First-principles data

Cr$_{2}$Mg$_{2}$O$_{7}$ in C2/m, no. 12 by r²SCAN+U → electrons per atom (filled shells, Cr 3d) 3.9, band centre from the valence band top (filled shells, Cr 3d) -4.47 eV, electrons per atom (filled shells, O 2p) 4.9, band centre from the valence band top (filled shells, O 2p) -3.65 eV